Calculated properties

| Compound | Space group | Case | Method | Result |
|---|---|---|---|---|
| tetragonal Ta2CuPtPd12 | I4/mmm | - | r²SCAN+SOC | density of states within about 0.4 eV of the Fermi level 0.620 states/eV per atom |
| ZrNiAl | P-62m | - | LDA | density of states within about 0.4 eV of the Fermi level 0.576 states/eV per atom |
| tetragonal La2MnZnN | P4/mmm | - | SOGGA11 | density of states within about 0.4 eV of the Fermi level 0.755 states/eV per atom; largest spin moment on one atom 2.714 μB |
| ScTa5Nb10C8 | Cm | far pair | r2SCAN | density of states within about 0.4 eV of the Fermi level 0.435 states/eV per atom |
| orthorhombic Hf9BiSi5 | Amm2 | intermediate pair | HISS | density of states within about 0.4 eV of the Fermi level 0.408 states/eV per atom |
| monoclinic CaLa3Fe4O12 | Pm | - | HSE06 | density of states within about 0.4 eV of the Fermi level 0.098 states/eV per atom; spin polarisation near the Fermi level 100 %; largest spin moment on one atom 4.047 μB |
| tetragonal ZrVAg | P4/nmm | - | PBEsol | density of states within about 0.4 eV of the Fermi level 0.896 states/eV per atom |
| Sc5ZrRh6 | C2/m | Ag substituting for Rh (next to 6 Sc and 2 Zr), 1 in 18 | BEEF-vdW | density of states within about 0.4 eV of the Fermi level 0.592 states/eV per atom |
| V4AuCuC2 | P-6m2 | Zn substituting for Cu, 1 in 4 | HISS | density of states within about 0.4 eV of the Fermi level 0.480 states/eV per atom |
| monoclinic In5Ga2As2Sb5 | Cm | Ge atom occupying an In lattice site (Ge(In)) (site 3 of 5), 1 out of 15 | rev-vdW-DF2 | density of states within about 0.4 eV of the Fermi level 0.116 states/eV per atom |
| Ca5Ga2Al | Fmmm | neutral Ca vacancy (8-fold site), 32-atom cell | r²SCAN+SOC | density of states within about 0.4 eV of the Fermi level 0.767 states/eV per atom |
| rhombohedral YSc2Pd4Zn | R-3m | - | BEEF-vdW | density of states within about 0.4 eV of the Fermi level 0.647 states/eV per atom |